Simulation summary

aqueous [Co(C6H5N3)(H2O)5]³⁺ ion, octahedral, singlet, ligand bound by 1 ring N, protonated at ring N; ligand, in any protonation state: benzotriazole | ωB97M-V/SMD//B3LYP-D4 with no outer waters | Wiberg bond order from Co to the ligand's ring N 0.47 | lowest Wiberg bond order from Co to water 0.31 | highest Wiberg bond order from Co to water 0.36